{"compound": "MnAl6Si2", "space_group": "#189", "method": "PBEsol+SOC", "DOS near EF (about ±0.2 eV) [states/eV per atom]": 0.337}
{"compound": "BiIn2Sb3Te9", "space_group": "#8", "system": "two-dimensional (2D) nanosheet, 1L", "method": "r2SCAN+D3(BJ)", "cleaving energy [J/m^2]": 0.32}
{"compound": "(110) Ta4Rh surface", "space_group": "#87", "system": "15.1 Å thick film", "method": "HSE06", "DOS near EF (about ±0.2 eV) [states/eV per atom]": 0.746}
{"compound": "BC8 Si", "system": "substitutional bismuth, site fraction 1/64", "method": "PET-OMat-S (machine-learned potential)", "substitutional energy [eV]": 1.27}
{"compound": "RuSnSe", "system": "thin (010)-oriented layer, around 9 Å in thickness, indices relative to the ordered structure's axes, outermost Se exchanged for S", "method": "OFR2", "DOS near EF (about ±0.2 eV) [states/eV per atom]": 0.601}
{"compound": "MoAl12", "space_group": "#204", "system": "tungsten dopant on a molybdenum site, site fraction 1/4", "method": "optB86b-vdW", "remark": "doubtful: it includes the strain energy of another functional's geometry", "substitutional energy [eV]": 0.49}
{"compound": "CrRh8", "space_group": "I4/mmm", "system": "(110) surface, 11.3 Å film", "method": "PBEsol", "γ_surf [J/m^2]": 2.71}
{"compound": "ThCr2Si2-type LaCo2Si2", "system": "neutral vacancy on the silicon sublattice, pure-element reservoirs, 25-atom supercell", "method": "MACE-MPA-0 (machine-learned potential)", "formation energy [eV]": 3.21}